With ωB97M-V//r2SCAN+rVV10, we obtain for the ligand transfer F* + SiCl2(CH3)2 → Cl* + SiFCl(CH3)2, which hands Cl to the added Zn atom (originally bonded to 5 F) on (110) surface of ZnF₂ with one extra ZnF₂ unit (1.65 nm^2 surface supercell) (remark: not checked against measurements) an E_ads before reaction (negative = bound) of -1.00 eV, a reaction energy before product desorption, relative to the separated reactants of -1.79 eV and a reaction energy with the surface in its lowest-energy configuration found, separated reactants to separated products of -0.88 eV.
With rev-vdW-DF2//r2SCAN+rVV10, we obtain for the reaction SiH3Cl(g) → SiH2Cl* + H* (dissociative adsorption; SiH2Cl goes to the Sn atom and H to the Ge atom) at neighbouring atoms of two dimers in one row (bare Ge and bare Sn) on clean Ge(001)-(2×1) (periodic surface cell, 2.56 nm²) (remark: not checked against measurements) an E_ads before reaction (negative = bound) of -0.32 eV and an energy change on going from the separated reactants to the product of -0.64 eV.
Calculations on the ligand transfer F* + NbCl5 → Cl* + NbFCl4, which hands Cl to a top Ga atom (originally bonded to 5 F) on GaF₃(01-12), fivefold site (2.01 nm^2 surface supercell) with HSE06-D3(BJ)//r2SCAN+rVV10 (remark: not checked against measurements) yield an E_ads before reaction (negative = bound) of -1.68 eV.
With HSE06-D3(BJ)//r2SCAN+rVV10, we obtain for the ligand transfer F* + PCl3 → Cl* + PFCl2, which hands Cl to a top Hf atom (originally bonded to 5 F and 3 O) on fluorinated monoclinic HfO₂(-111) surface at a F coverage of 18.3 nm⁻² (1.31 nm^2 surface supercell) (remark: not checked against measurements; the starting site has a lower form; the surface is metastable, as it has a lower form) an E_ads before reaction (negative = bound) of -0.67 eV, a reaction energy before product desorption, relative to the separated reactants of 0.07 eV and a reaction energy with the surface in its lowest-energy configuration found, separated reactants to separated products of 0.05 eV.
With RPBE//r2SCAN+rVV10, we obtain for the reaction Si-H* + Cu(acac)2 → Si-Cu(acac)* + Hacac (ligand exchange on a hydrogen-ended surface) on Si(100)-(2×1), with one H on each dimer atom (1.18 nm² cell) (remark: not checked against measurements) an E_ads before reaction (negative = bound) of 0.46 eV, a reaction energy after desorption of the gaseous product, relative to the separated reactants of 0.38 eV, a reaction energy ΔE, separated reactants → adsorbed products (before desorption) of 0.67 eV and a ΔE_des of the gaseous product of -0.29 eV.
With r2SCAN+rVV10, we obtain for the etch step HF(g) → F (on 1 Zr) + H (on 1 O) (HF splitting its H-F bond, starting over Zr and O) on m-ZrO₂(001) with a bridging OH density of 7.5 nm⁻² (supercell cross-section 1.07 nm²) (remark: not checked against measurements) an adsorption energy E_ads before reaction (negative = exothermic) of -0.71 eV and an E_rxn (product minus isolated reactants) of -1.57 eV.
With rev-vdW-DF2//r2SCAN+rVV10, we obtain for the reaction H(g) + F* → HF(g) (abstraction by a radical) at a surface Si atom at a step's edge on 4H-polytype SiC, (000-1) surface with bilayer steps, remaining dangling bonds terminated by H (with an H-terminated Si neighbour, 2.62 nm² supercell) (remark: not checked against measurements) an E_ads before reaction (negative = bound) of -0.09 eV, a reaction energy ΔE, separated reactants → adsorbed products (before desorption) of 0.09 eV and a ΔE_des of the gaseous product of 0.41 eV.
Calculations on the reaction O-Sn(iPr)(NMe2)2* + H2O → O-Sn(iPr)(NMe2)(OH)* + HNMe2 (co-reactant's ligand exchange; following O-H* + Sn(iPr)(NMe2)3 → O-Sn(iPr)(NMe2)2* + HNMe2; the grafted Sn is bonded to one O of the surface) on hydroxylated bixbyite In2O3(111), with 3.4 bridging OH per nm² (1.78 nm² cell) with ωB97M-V//r2SCAN+rVV10 (remark: not checked against measurements) yield an E_ads before reaction (negative = bound) of -0.73 eV, a reaction energy after desorption of the gaseous product, relative to the separated reactants of 0.30 eV, a best-site reaction energy including product desorption, from separated reactants to separated products (best of the sites found) of -0.07 eV, a reaction energy ΔE, separated reactants → adsorbed products (before desorption) of -1.15 eV and a ΔE_des of the gaseous product of 1.45 eV.
With RPBE//r2SCAN+rVV10, we obtain for the etch step (*Ge)(*GeH)2Ge(OCH3) + HF(g) → (*Ge)(*GeH)GeF(OCH3) + *GeH2 (HF breaking the Ge-Ge chain bond) on Ge(110):H (1 H per top Ge) (supercell cross-section 1.36 nm²) (remark: not checked against measurements) an adsorption energy E_ads before reaction (negative = exothermic) of -0.19 eV, an E_rxn (product minus isolated reactants) of 1.19 eV and an E(product) − E(separated reactants) at the best site found of 1.12 eV.
Calculations on the reaction Si-H* + MgCp2 → Si-Mg(C5H5)* + CpH (ligand exchange on a hydrogen-ended surface) on Si0.5Ge0.5(100)-(2×1), with one H on each dimer atom (1.22 nm² cell) with rev-vdW-DF2//r2SCAN+rVV10 (remark: not checked against measurements; one random arrangement of the alloy) yield an E_ads before reaction (negative = bound) of -0.44 eV, a reaction energy after desorption of the gaseous product, relative to the separated reactants of 0.48 eV, a reaction energy ΔE, separated reactants → adsorbed products (before desorption) of 0.18 eV and a ΔE_des of the gaseous product of 0.30 eV.
With r2SCAN+rVV10, we obtain for the reaction NH2N(CH3)2(g) → NH2* + N(CH3)2* (dissociative adsorption; NH2 goes to the Sb atom and N(CH3)2 to the Ga atom) at two bonded surface atoms (bare Ga and bare Sb) on bare GaSb(110) surface (periodic surface cell, 1.58 nm²) (remark: not checked against measurements) an E_ads before reaction (negative = bound) of -1.35 eV and an energy change on going from the separated reactants to the product of -1.51 eV.
With ωB97M-V//r2SCAN+rVV10, we obtain for the reaction O-H* + Ni(acac)2 → O-Ni(acac)* + Hacac (first ligand exchange) on hydroxylated α-Al₂O₃(0001) with 15.3 bridging OH/nm² (periodic surface cell, 1.37 nm²) (remark: not checked against measurements; a structure isn't fully relaxed) an E_ads before reaction (negative = bound) of -1.79 eV.
With HSE06-D3(BJ)//r2SCAN+rVV10, we obtain for the etch step (*NH)2(*O)Si(OH) + HF(g) → (*NH)2(*O)SiF + H2O(g) (HF replacing OH) on Si₂N₂O (amorphous, surface groups per nm²: 1.7 NH₂, 3.4 OH, 3.4 NH) (cleavage of the 1.62 Å bond of the Si initially coordinated by O at 1.62 and 1.66 Å and N at 1.70 and 1.73 Å, cell area 1.18 nm²) (remark: not checked against measurements; one patch of a glass that a learned potential made; one site of one small amorphous model; the surface is metastable, as it has a lower form) an adsorption energy E_ads before reaction (negative = exothermic) of -0.80 eV.
With rev-vdW-DF2//r2SCAN+rVV10, we obtain for the reaction O-Zr(MeCp)2(OMe)* + O3 → O-Zr(MeCp)(OMe)(MeCpO3)* (oxidant's insertion; following O-H* + Zr(MeCp)2Me(OMe) → O-Zr(MeCp)2(OMe)* + CH4; the grafted Zr is bonded to one O of the surface) on hydroxylated α-cristobalite SiO₂(101) with 4.9 single silanols per nm² (periodic surface cell, 1.63 nm²) (remark: not checked against measurements) an E_ads before reaction (negative = bound) of -0.65 eV, an energy change on going from the separated reactants to the product of -0.88 eV and an E(product, best site found) − E(separated reactants) of -0.97 eV.
With RPBE//r2SCAN+rVV10, we obtain for the ligand transfer F* + AlCl2(CH3) → Cl* + AlFCl(CH3), which hands Cl to a top Al atom (originally bonded to 4 F and 2 O) on amorphous-state AlOF (1.39 nm^2 surface supercell) (remark: not checked against measurements; one site of one small amorphous model; the starting site has a lower form) an E_ads before reaction (negative = bound) of -0.44 eV, a ΔE_r from isolated reactants to desorbed products of 0.20 eV, a reaction energy before product desorption, relative to the separated reactants of 0.29 eV and an energy change on desorption of the gaseous product of -0.09 eV.
Calculations on the etch step (*N)2(*NH)Si(NH2) + HF(g) → (*N)2(*NH)SiF + NH3(g) (HF replacing NH2, with a neighbouring group of the surface as the proton's relay) on amorphous Si3N4 with 4.3 NH2 and 4.3 NH per nm² (at the Si that starts bonded to N at 1.71, N at 1.71, N at 1.81 and N at 1.85 Å, whose 1.71 Å bond breaks, 1.16 nm² cell) with HSE06-D3(BJ)//r2SCAN+rVV10 (remark: not checked against measurements; a proton is already shared or passed in the adsorbed state; one patch of a glass that a learned potential made; one site of one small amorphous model; the surface is metastable, as it has a lower form) yield an adsorption energy E_ads before reaction (negative = exothermic) of -0.86 eV.
Calculations on the etch step *Ga + *AsH2 + HF(g) → *Ga-F + AsH3(g) (HF turning AsH2 into AsH3; once the site has reacted with 2 HF) on pristine GaAs(110) (supercell cross-section 1.35 nm²) with r2SCAN+rVV10 (remark: not checked against measurements) yield an adsorption energy E_ads before reaction (negative = exothermic) of -0.50 eV, a relative energy of the separated products (separated reactants = 0) of 0.27 eV, a ΔE on going from isolated reactants to isolated products at the preferred site among those tested of -0.13 eV and an energy of the adsorbed products relative to the separated reactants of -0.84 eV.
With rev-vdW-DF2//r2SCAN+rVV10, we obtain for the reaction B(C2H5)3(g) → B(C2H5)2* + C2H5* (dissociative adsorption; B(C2H5)2 goes to the N atom and C2H5 to the Al atom) at two top atoms that face each other across a trough (bare Al and bare N) on clean AlN(10-10) (1.23 nm² cell) (remark: not checked against measurements) an adsorption energy E_ads of the reactant (negative = exothermic) of -1.80 eV and a relative energy of the product (non-interacting reactants taken as zero) of -1.73 eV.
With ωB97M-V//r2SCAN+rVV10, we obtain for the etch step CHF3(g) → CHF2 (on 1 O and 1 Ti) + F (on 1 Ti) (CHF3 breaking its C-F bond) on (001)-oriented tetragonal SrTiO₃ with a clean TiO₂-terminated surface (1.21 nm^2 surface supercell) (remark: not checked against measurements) an E_ads before reaction (negative = bound) of -0.65 eV and an energy change from the separated reactants to the product of -2.43 eV.
With RPBE//r2SCAN+rVV10, we obtain for the etch step *InCl + HCl(g) → *InCl-Cl + H (on 1 As) (HCl splitting its H-Cl bond; once the site has reacted with 1 HCl) on pristine In₀.₅Ga₀.₅As(110) (supercell cross-section 1.46 nm²) (remark: not checked against measurements; the alloy is an ordered stand-in) an adsorption energy E_ads before reaction (negative = exothermic) of -0.09 eV.
Calculations on the reaction GeH4(g) → GeH3* + H* (dissociative adsorption; GeH3 goes to the In rest atom and H to the In adatom) at an adatom and the nearest rest atom (bare In and bare In) on clean In-adatom InN(0001)-(2×2) surface (periodic surface cell, 1.30 nm²) with r2SCAN+rVV10 (remark: not checked against measurements; its electronic state is in doubt; the path was followed in a higher electronic state; the surface has already gained unpaired spins) yield an E_ads before reaction (negative = bound) of -0.44 eV.
With RPBE//r2SCAN+rVV10, we obtain for the reaction In(CH3)3(g) → In(CH3)2* + CH3* (dissociative adsorption; In(CH3)2 goes to the P atom and CH3 to the In atom) at two bonded surface atoms (bare In and bare P) on clean cation-polar (A) InP(111)-2×2 surface (periodic surface cell, 1.80 nm²) (remark: not checked against measurements) an E_ads before reaction (negative = bound) of 0.12 eV and an energy change on going from the separated reactants to the product of -0.51 eV.
With ωB97M-V//r2SCAN+rVV10, we obtain for the ligand transfer F* + Zn(acac)2 → acac* + ZnF(acac), which hands acac to the added Al atom (originally bonded to 5 F) on α-AlF3(01-12) with one added AlF3 unit (1.92 nm² cell) (remark: not checked against measurements) an E_ads before reaction (negative = bound) of -2.23 eV and a reaction energy with the surface in its lowest-energy configuration found, separated reactants to separated products of -0.35 eV.
Calculations on the reaction Zn(CH3)2(g) → ZnCH3* + CH3* (dissociative adsorption; ZnCH3 goes to the Sb atom and CH3 to the In atom) at two bonded surface atoms (bare In and bare Sb) on bare InSb(110) surface (periodic surface cell, 1.80 nm²) with rev-vdW-DF2//r2SCAN+rVV10 (remark: not checked against measurements) yield an E_ads before reaction (negative = bound) of -0.51 eV and an energy change on going from the separated reactants to the product of -0.64 eV.
With HSE06-D3(BJ)//r2SCAN+rVV10 with a ωB97M-V cluster correction, we obtain for the reaction Ge2H6(g) → GeH3* + GeH3* (dissociative adsorption; GeH3 goes to the Ge atom and GeH3 to the P atom) at the two atoms of one dimer (bare Ge and bare P) on 2×1-reconstructed Ge(001), otherwise H-terminated (periodic surface cell, 2.56 nm²) (remark: not checked against measurements) an E_ads before reaction (negative = bound) of -0.47 eV.
With RPBE//r2SCAN+rVV10, we obtain for the reaction Al(CH3)3(g) → Al(CH3)2* + CH3* (dissociative adsorption) at the two atoms of one dimer (bare As and bare As) on clean InAs(001)(2×4)-β2 (outermost-layer dimer, 2.96 nm² slab cell) (remark: not checked against measurements) an E_ads before reaction (negative = bound) of 0.04 eV, an energy change on going from the separated reactants to the product of 0.66 eV and an E(product, best site found) − E(separated reactants) of 0.23 eV.
With r2SCAN+rVV10, we obtain for the etch step *GaF + *NH + HCl(g) → *GaF-Cl + *NH-H (HCl splitting its H-Cl bond over GaF and NH) on GaN(10-10), with one F on each top Ga and one H on each top N (0.99 nm² cell) (remark: not checked against measurements) an adsorption energy E_ads before reaction (negative = exothermic) of -0.50 eV and an E_rxn (product minus isolated reactants) of 0.87 eV.
With HSE06-D3(BJ)//r2SCAN+rVV10, we obtain for the reaction AsH3(g) + Cl* → AsH2* + HCl(g) (exchange with a surface group; the molecule's H atom bonds to the surface group's Cl atom, and the rest of the molecule stays on the surface) at a surface Ga atom on (110)-oriented GaP surface, otherwise free of adsorbates (a neighbouring P is H-terminated, 1.25 nm² supercell) (remark: not checked against measurements) an adsorption energy E_ads of the reactant (negative = exothermic) of -1.16 eV, a ΔE from infinitely separated reactants to infinitely separated products of 0.72 eV, a ΔE (separated reactants → adsorbed products, before desorption) of 0.23 eV and an energy required to desorb the gaseous product of 0.49 eV.
With ωB97M-V//r2SCAN+rVV10, we obtain for the etch step NF3(g) → 2 F (each on 1 Ti) + NF (on 1 O), with the surface's Ti-O parted (NF3 breaking its N-F bond) on pristine rutile TiO₂(110) (1.15 nm^2 surface supercell) (remark: not checked against measurements; sensitive to the slab's thickness) an E_ads before reaction (negative = bound) of -0.49 eV and an energy change from the separated reactants to the product of -3.92 eV.
Calculations on the etch step CH3Cl(g) → CH3 (on 3 Ni) + Cl (on 3 Ni) (CH3Cl breaking its C-Cl bond) on clean Ni(111) (0.83 nm^2 surface supercell) with rev-vdW-DF2//r2SCAN+rVV10 (remark: not checked against measurements) yield an E_ads before reaction (negative = bound) of -0.47 eV and an energy change from the separated reactants to the product of -1.87 eV.
Calculations on the ligand transfer F* + AlCl(CH3)2 → Cl* + AlF(CH3)2, which hands Cl to a top Zr atom (originally bonded to 6 F) on amorphous-state ZrF₄ (1.39 nm^2 surface supercell) with RPBE//r2SCAN+rVV10 (remark: not checked against measurements; one site of one small amorphous model) yield an E_ads before reaction (negative = bound) of -0.18 eV, a ΔE_r from isolated reactants to desorbed products of 0.13 eV, a reaction energy before product desorption, relative to the separated reactants of -0.21 eV and an energy change on desorption of the gaseous product of 0.34 eV.